Calculated properties

Sc$_{6}$SbSe$_{5}$ (C2/m, #12)
functional: r2SCAN+rVV10
compression modulus: 86 GPa

NaCaMgAlSi$_{4}$O$_{12}$ (C2, #5)
functional: r²SCAN
compression modulus: 129 GPa

Rb$_{6}$Au$_{2}$Se (Immm, #71)
functional: r2SCAN+rVV10
compression modulus: 12 GPa

cubic CaF$_{2}$
functional: r²SCAN
compression modulus: 90 GPa
measured: bulk modulus = 82.7 GPa (cubic, single crystal)

Ce$_{2}$Ru$_{2}$Pb (Cmmm, #65)
functional: r²SCAN
compression modulus: 101 GPa

wolframite-type ZnMoO$_{4}$
functional: r²SCAN
compression modulus: 148 GPa

Mn$_{2}$Fe$_{7}$ (P$\bar{3}$m1, #164)
functional: r²SCAN
compression modulus: 140 GPa

CsSnSeS$_{2}$ (P$\bar{1}$, #2)
functional: r2SCAN+rVV10
compression modulus: 19 GPa

Mg$_{2}$CdTe$_{3}$ (Cc, #9)
functional: r2SCAN+rVV10
compression modulus: 40 GPa

damiaoite (PtIn$_{2}$)
functional: r²SCAN
compression modulus: 108 GPa

RuOs (P$\bar{6}$m2, #187)
functional: r²SCAN
compression modulus: 386 GPa

Y$_{4}$In$_{2}$O$_{9}$ (P2$_{1}$/c, #14)
functional: r²SCAN
compression modulus: 87 GPa

C$_{6}$F$_{8}$ (P2$_{1}$/c, #14)
functional: r2SCAN+D4
compression modulus: 8 GPa

GaAlO2 (R-3m)
functional: r²SCAN
compression modulus: 177 GPa

BaMnF$_{4}$ (Cmc2$_{1}$, #36)
functional: r2SCAN+U
compression modulus: 58 GPa

Ba$_{3}$PdIn$_{2}$ (Pnma, #62)
functional: r²SCAN
compression modulus: 23 GPa

pyroxene CaNiGe$_{2}$O$_{6}$
functional: r2SCAN+U
compression modulus: 114 GPa

Ca2RuH4 (Cmcm)
functional: r²SCAN
compression modulus: 49 GPa

Ni$_{6}$AlGe (P4/mmm, #123)
functional: r²SCAN
compression modulus: 209 GPa

Sr$_{2}$Nb$_{2}$O$_{7}$ (Cmcm, #63)
functional: r²SCAN
compression modulus: 131 GPa

enargite Cu$_{3}$AsS$_{4}$
functional: r²SCAN
compression modulus: 82 GPa

Ag$_{2}$TeS$_{3}$ (Cc, #9)
functional: r2SCAN+rVV10
compression modulus: 31 GPa

Cu$_{2}$HgSiTe$_{2}$Se$_{2}$ (C2, #5)
functional: r2SCAN+rVV10
compression modulus: 63 GPa

Th$_{2}$C$_{2}$Bi (C2/c, #15)
functional: r²SCAN
compression modulus: 89 GPa